Computed values

imidazole adsorbed on α-cristobalite SiO2(101) with 2.4 OSiMe3 and 2.4 OH per nm², coverage 0.61 per nm², intact
functional: rev-vdW-DF2//r²SCAN+rVV10
remark: not checked against measurements; one of several forms of this termination
adsorption energy (negative if bound): -0.81 eV

TiCl₄ precursor or reactant on a fluorinated α-Al₂O₃(0001) surface with 15.3 bridging fluorine atoms per nm², coverage 0.73 per nm², intact
functional: ωB97M-V//r²SCAN+rVV10
remark: not checked against measurements
adsorption energy (negative if bound): -0.37 eV

SiH₃Cl/Mo(110) adsorption system
functional: r²SCAN+rVV10//rev-vdW-DF2
remark: the same calculation in rev-vdW-DF2 missed its lab check; some starts fell apart, so it may be short-lived
adsorption energy (negative if bound): -2.84 eV
formation energy (against SiH4(g), HCl(g) and H2(g)): -3.63 eV

MeOH adsorbed on Si(100)-(2×1), with one F on each dimer atom, coverage 0.85 per nm², intact
functional: RPBE-D3//r²SCAN+rVV10
remark: not checked against measurements
adsorption energy (negative if bound): -0.40 eV

SiMe3(OMe) adsorbed on TiN(111), with a full layer of NH in the places of the next N, coverage 1.08 per nm², intact
functional: vdW-DF2
remark: not checked against measurements; an idealized termination
adsorption energy (negative if bound): -0.49 eV

trisilylamine adsorbed on Ru(0001), with a quarter layer of O in hcp hollows (2×2), coverage 0.99 per nm², intact
functional: vdW-DF2
remark: not checked against measurements; at best metastable, as a reacted form is lower in r2SCAN+rVV10
adsorption energy (negative if bound): -0.90 eV

atomic O adsorbed on bare zinc-blende ZnS(110), coverage 0.82 per nm²
functional: r²SCAN+rVV10
remark: this method missed its lab check; a bond of the surface opens
adsorption energy (negative if bound): -3.00 eV
adsorption energy (against half a free O2 molecule): -0.17 eV

HCl adsorbed on Ir(111) precovered with 5.8 I per nm², 1.03 nm² cell
functional: rev-vdW-DF2
remark: this method missed its lab check on clean surfaces
adsorption energy (negative if bound): -0.47 eV

SiH2(NHtBu)2 adsorbed on hydroxylated monoclinic ZrO2(-111), with 4.5 bridging OH per nm², coverage 0.75 per nm², intact
functional: ωB97M-V//r²SCAN+rVV10
remark: not checked against measurements; a bond of the surface opens
adsorption energy (negative if bound): -1.99 eV

Cl₂ on chlorinated monoclinic HfO₂(-111) with 2.3 terminal and 6.9 bridging Cl per nm², coverage 0.76 per nm², intact
functional: rev-vdW-DF2//r²SCAN+rVV10
remark: not checked against measurements
adsorption energy (negative if bound): -0.30 eV

SiF4 adsorbed on Co/Si-terminated CoSi2(110)
functional: optB88-vdW//rev-vdW-DF2
remark: the same calculation in rev-vdW-DF2 missed its lab check
adsorption energy (negative if bound): -0.29 eV
formation energy (against HF(g), SiH4(g) and H2(g)): -5.65 eV

AlMe3 adsorbed on Ge(100)-(2×1), with one SH and one H on each dimer, and every SH on the same side of the row, coverage 0.78 per nm², intact
functional: HSE06-D3//r²SCAN+rVV10
remark: not checked against measurements; counts from the monomer, though the vapour can be largely dimers; at best metastable, as a reacted form is lower in r2SCAN+rVV10
adsorption energy (negative if bound): -0.87 eV

butanal adsorbed on β-Si3N4(0001) with 6.0 NH2 and 6.0 NH per nm², coverage 0.67 per nm², intact
functional: r²SCAN+rVV10
remark: not checked against measurements; at best metastable, as a reacted form is lower in r2SCAN+rVV10
adsorption energy (negative if bound): -0.52 eV

ClF₃ on 4H-polytype SiC(0001) whose top Si atoms each carry one H, coverage 1.02 per nm², intact
functional: ωB97M-V//r²SCAN+rVV10
remark: not checked against measurements; at best metastable, as a reacted form is lower in r2SCAN+rVV10
adsorption energy (negative if bound): -0.16 eV

chlorine atom adsorbed on the clean (110) facet of In₀.₅Ga₀.₅As, coverage 0.69 per nm²
functional: r²SCAN+rVV10
remark: this method missed its lab check; the alloy is an ordered stand-in
adsorption energy (negative if bound): -2.69 eV
adsorption energy (against half a free Cl2 molecule): -1.38 eV

Ni(iPr-dad)2 adsorbed on Ni(111), iPr-dad: 1,4-diisopropyl-1,4-diazabutadiene
functional: RPBE//rev-vdW-DF2
remark: the same calculation in rev-vdW-DF2 missed its lab check
adsorption energy (negative if bound): 1.48 eV
formation energy (against Ni(s), CH4(g), NH3(g) and H2(g)): 20.97 eV

nitrogen atom adsorbed on the clean (10-10) facet of GaN, coverage 1.01 per nm²
functional: r²SCAN+rVV10
remark: not checked against measurements; at best metastable, as a reacted form is lower in r2SCAN+rVV10; a bond of the surface opens
adsorption energy (negative if bound): -2.36 eV
adsorption energy (against half a free N2 molecule): 2.44 eV